Computed values

formula & theory & remark & adatom-surface atom exchange rate per path at 25 °C [s⁻¹] & adatom-surface atom exchange rate per path at 100 °C [s⁻¹] & adatom-surface atom exchange rate per path at 250 °C [s⁻¹] & adatom-surface atom exchange rate per path at 400 °C [s⁻¹] \\
\hline
isolated Ni adatom on Cu(100) & transition-state theory on PBEsol with r²SCAN+rVV10's prefactor & the same calculation in r2SCAN+rVV10 missed its lab check on barriers; the prefactor is assumed, and may be tenfold off & 0.20 & 92 & 100000 & 4.8e+06 \\